Calculations on the initial uptake of bis(ethylcyclopentadienyl)ruthenium after the inhibitor butanal (100 Pa; a layer with a one-molecule gap in each cell wherever it stays) on clean (0001) surface of ruthenium in comparison with amorphous HfO₂ bearing 6.7 OH per square nanometer (precursor at 10 Pa) with transition-state theory on r2SCAN+rVV10 (no better than guessing on published processes) (remark: this method missed its lab check on sticking probabilities; first steps on ideal surfaces, not a film's selectivity; one patch of a glass that a learned potential made; this approach missed its lab check on selectivity; uptake on HfO2 is rough; uptake on Ru(0001) may be too high) yield a log10 of the uptake rate on Ru(0001) over that on HfO2 (250 °C) of 13.0 and a log10 of the uptake rate on Ru(0001) over that on HfO2 (350 °C) of 11.7.